First-principles data

According to PBE+D3(BJ), HfTe2 in P-3m1 (-4.5% uniaxial strain along [1-100], other dimensions held) (remark: without LO-TO splitting) has a maximum zone-center phonon frequency (no LO-TO splitting) of 192 cm-1. According to GGA-PBE, InAlGa2O6 in R3 (+2% uniaxial strain along [1-100]) has a calculated electronic band gap of 2.27 eV. At the SevenNet-l3i5 (machine-learned potential) level, InAlO3 in R3 (remark: without LO-TO splitting) shows a maximum zone-center phonon frequency (no LO-TO splitting) of 676 cm-1. At the r²SCAN level, Sc2In3AlN6 in Amm2 shows an atomic volume of 11.7 Å³/atom. At the GGA-PBEsol level, ScNbMnCo in P4mm (on the lattice of ScVMnCo) (remark: doubtful) shows a D(E) averaged from about 0.2 eV below to about 0.2 eV above E_F of 0.410 states/eV per atom. At the MACE-MPA-0 (machine-learned potential) level, RhCo11 in Pmm2 (+3% biaxial strain in the (100) plane) shows an atomic volume of 11.7 Å³/atom. According to r²SCAN, Hf2ZrVO8 in Cmmm (-2.4% biaxial strain in the (001) plane) has a maximum local spin moment of 0.991 μB and a half-trace of the in-plane stress tensor (compression negative) of -9.565 GPa. According to GGA-PBE, K2BiNbO6 in P4/mmm (remark: doubtful) has a D(E) averaged from about 0.2 eV below to about 0.2 eV above E_F of 0.158 states/eV per atom. According to PET-OMat-S+D3(BJ) (machine-learned potential), NaLiCu2Se2 in Immm (-1% biaxial strain in the (001) plane) has an atomic volume of 23.3 Å³/atom. According to GGA-PBE, Ni4AgCuSn2 in R-3m (+1.6% biaxial strain in the (0001) plane, other dimensions held) has a mean nearest-neighbour (NN) spacing of 2.581 Å, a shortest center-to-vertex distance in the Sn coordination polyhedron of 2.582 Å and a longest Sn bond length in the first coordination shell of 3.081 Å. According to GGA-PBEsol, Pb2ZrTiO6 in Pmm2 has a longest O bond length in the first coordination shell of 2.106 Å. According to PBE+D3, InLiSe in C2/m has a D(E) averaged from about 0.4 eV below to about 0.4 eV above E_F of 0.153 states/eV per atom.